Relaxed structures from a DFT study of one Mo atom on free-standing monolayer 1T-HfSe2 with two Se vacancies, one in each face and as close as they can be

They can include metastable forms and reference structures, such as a clean host or a free molecule. Learned potentials proposed many of the starting structures, and made any amorphous part.

A slab (Hf16Se30), relaxed in r2SCAN+rVV10:
46
Lattice="15.019 0 0 -7.5095 13.0068 0 0 0 17" pbc="T T F"
Se 4.848 2.802 6.808
Se 12.159 2.718 6.901
Se -0.953 5.947 6.906
Se 10.299 5.949 6.902
Se 2.837 5.951 6.879
Se -2.838 9.212 6.906
Se 0.933 9.212 6.896
Se 8.431 9.174 6.901
Se -0.94 12.492 6.879
Se 0.901 2.579 7.011
Se 8.487 2.722 6.974
Se 6.599 5.993 6.974
Se 4.694 9.278 7.024
Se 2.87 12.436 7.024
Se -4.829 12.501 7.011
Hf 3.095 1.79 8.262
Hf 0.952 4.905 8.442
Hf -0.954 8.123 8.423
Hf -2.788 11.382 8.441
Hf 6.661 1.637 8.538
Hf -1.102 1.906 8.5
Hf -2.868 4.965 8.5
Hf 4.745 4.954 8.539
Hf 10.373 8.044 8.5
Hf 2.76 8.055 8.461
Hf -6.412 11.103 8.501
Hf 0.844 11.373 8.461
Hf 10.293 1.627 8.558
Hf 8.459 4.886 8.576
Hf 6.553 8.104 8.558
Hf 4.409 11.219 8.739
Se 12.333 0.508 9.989
Se 4.635 0.573 9.976
Se 2.812 3.731 9.976
Se 0.906 7.016 10.026
Se -0.983 10.287 10.025
Se 6.604 10.431 9.99
Se 8.445 0.517 10.12
Se -0.926 3.835 10.099
Se 6.573 3.797 10.104
Se 10.342 3.797 10.093
Se -2.794 7.06 10.098
Se 4.668 7.058 10.12
Se 8.458 7.062 10.094
Se -4.653 10.291 10.099
Se 2.656 10.207 10.192
